ZnInGaSe₃Te (P1) by r²SCAN+D4 -> ⟨ε∞⟩ 7.164, orientationally averaged refractive index in the long-wavelength limit 2.677
ordered Al₀.₇₅Ga₀.₂₅P₀.₅As₀.₅ (Amm2), uniaxial strain ∥ [100]: +1.6%, transverse dimensions constant by PBEsol (remark: doubtful) -> ⟨ε∞⟩ 9.719, orientationally averaged refractive index in the long-wavelength limit 3.118
ordered Ba₀.₂₅Sr₀.₇₅O₂ (Immm) by PBEsol -> ⟨ε∞⟩ 3.457, orientationally averaged refractive index in the long-wavelength limit 1.859
Ba₃SiSe₂S₂O (Cm) by AK13 -> ⟨ε∞⟩ 3.981, orientationally averaged refractive index in the long-wavelength limit 1.995
Sn2F3Br (Cmcm), on the lattice of Sn2F3I by SOGGA -> ⟨ε∞⟩ 4.051, orientationally averaged refractive index in the long-wavelength limit 2.013
MoO₃ (P6₃), under biaxial strain of -2.4% in the (101̄0) plane by HLE16 -> ⟨ε∞⟩ 6.140, orientationally averaged refractive index in the long-wavelength limit 2.478; vs measured: unstrained MoO3 (Pnma): electronic permittivity 5.31, refractive index 2.3
Lu2BiSbO6 (R3) by r²SCAN -> ⟨ε∞⟩ 4.025, orientationally averaged refractive index in the long-wavelength limit 2.006, signed birefringence (nε − nω) -0.053
Cd2Mg3ZnS6 (P1) by r²SCAN -> ⟨ε∞⟩ 4.528, orientationally averaged refractive index in the long-wavelength limit 2.128
CuCdVO₄ (Cmcm) by r²SCAN+D3(BJ) (remark: doubtful) -> ⟨ε∞⟩ 5.889, orientationally averaged refractive index in the long-wavelength limit 2.427
orthorhombic BaSi2 (Pnma), -2% uniaxial strain along [010] by PBEsol (remark: doubtful) -> ⟨ε∞⟩ 14.19, orientationally averaged refractive index in the long-wavelength limit 3.767
ordered Al₁.₅Ga₀.₅CO (Fmm2), +1.6% [010] uniaxial strain by AM05 (remark: doubtful) -> ⟨ε∞⟩ 5.815, orientationally averaged refractive index in the long-wavelength limit 2.411
K₃Bi₃TeS₂Se₃ (Cm) by r²SCAN -> ⟨ε∞⟩ 8.087, orientationally averaged refractive index in the long-wavelength limit 2.844
Na₃Ca₃P₂Sb (P6̄2m) by r²SCAN+D4 (remark: doubtful) -> ⟨ε∞⟩ 7.516, orientationally averaged refractive index in the long-wavelength limit 2.741
NaLi₂Nb₃O₆ (Cm) by PBEsol -> ⟨ε∞⟩ 8.222, orientationally averaged refractive index in the long-wavelength limit 2.867
chalcopyrite AgAlTe₂, +1.6% [110] uniaxial strain by HLE16 -> ⟨ε∞⟩ 6.165, orientationally averaged refractive index in the long-wavelength limit 2.483
CsTlSnCl5Br (Imm2) by PBEsol -> ⟨ε∞⟩ 3.487, orientationally averaged refractive index in the long-wavelength limit 1.867